compound  case  method  remark  initial-state chemical shift of the O 1s binding energy from its mean in the defect-free film [eV]  initial-state O 1s core-level shift (CLS) from the same atom's binding energy in the pristine structure [eV]
amorphous phase of InGaZnO₄ (3 K/ps quench)  O atom (bonded to 1 In, 1 Ga and 1 Zn; 3.20 Å from the defect) at interstitial H (charge -1; as H on metal; nearest metals In at 1.7 Å, Zn at 2.5 Å, Ga at 2.7 Å, Ga at 2.7 Å and Ga at 3.6 Å)  r2SCAN  not checked against measurements; a learned potential made the glass; usually not the lowest form at this charge; includes a lasting rearrangement of the glass; without the cell's charged background, about 0.2 eV higher per unit of positive charge; with the core hole its sign may differ  -0.50  -0.23